First-principles data

| crystal | space group | system | method | electron affinity [eV] |
|---|---|---|---|---|
| La$_{4}$N$_{2}$Se$_{3}$ | C2/c, monoclinic | (110) surface, top layer Se, then La, from the bulk band edges | r²SCAN+rVV10 | 3.18 |
| Ca$_{2}$RhNbO$_{6}$ | P2$_{1}$/c, monoclinic | (010) surface, top layer 2 O, then Ca, from the bulk band edges | r²SCAN | 4.01 |
| Ba$_{6}$Mn$_{5}$O$_{16}$ | Cmce, orthorhombic | (010) surface, top layer BaO (out of BaMnO), then MnO, 2 O, BaO, Mn (out of BaMnO) and BaO, from the bulk band edges | r²SCAN+U | 1.44 |
| Ag$_{2}$W$_{2}$O$_{7}$ | P$\bar{1}$, triclinic | (100) surface, top layer O, then O and O, from the bulk band edges | HSE | 4.49 |
| monoclinic GeAs | C2/m, monoclinic | (20$\bar{1}$) surface, top layer As, then 2 As, from the bulk band edges | r²SCAN+rVV10 | 4.13 |
| Pd$_{3}$PtS$_{4}$ | P4$_{2}$/m, tetragonal | (101) surface, top layer Pd, then 2 S, from the bulk band edges | r²SCAN | 5.38 |
| NiInB2O6 | P-1, #2 | (011)-oriented surface, outermost layer O, subsurface O and NiInB2O2, from the bulk band edges | r²SCAN+U | 7.08 |
| Cs$_{3}$CoCl$_{5}$ | I4/mcm, tetragonal | (110) surface, top layer a half-occupied layer of Cs$_{2}$Cl$_{2}$, then Cs, from the bulk band edges | r²SCAN+U+rVV10 | 2.68 |
| cooperite (PtS) | - | (100) surface, top layer a half-occupied layer of PtS$_{2}$, then Pt, from the bulk band edges | r²SCAN | 5.22 |
| rucklidgeite (PbBi2Te4) | R-3m | (0001) surface, ending in Te over Bi, from the bulk band edges | r²SCAN+rVV10 | 4.35 |
| AgBiCr2O8 | I-4 | (112) surface, ending in O over O and O, from the bulk band edges | HSE | 5.30 |
| ordered Mg$_{0.75}$Hg$_{0.25}$S | Pmn2$_{1}$, orthorhombic | (110) surface, top layer HgS, then MgS, from the bulk band edges | HSE | 3.76 |
| huntite-type CeSc$_{3}$(BO$_{3}$)$_{4}$ | - | (10$\bar{1}$1) surface, top layer 2 O, then Sc, from the bulk band edges | r²SCAN+U | 3.11 |
| chalcopyrite MgGeAs$_{2}$ | - | (101) surface, top layer a half-occupied layer of As, then Mg, from the bulk band edges | r²SCAN | 3.41 |
| 9R-BaMnO$_{3}$ | R$\bar{3}$m, rhombohedral | (10$\bar{1}$1) surface, top layer a half-occupied layer of BaO, then Ba, from the bulk band edges | r²SCAN+U | 2.06 |
| Rb2CoCl4 | Pnma | (001) surface, ending in Rb over 2 Cl, pattern: 2 of 2 that end so, from the bulk band edges | HSE | 2.07 |